First-principles data

hybrid DFT (HSE06) run on monoclinic Cu2SiS3(010) slab (space group Cc), 16.6 Å film (remark: doubtful: it includes the strain energy of another functional's geometry) finished: surface energy per unit area = 0.45 J/m²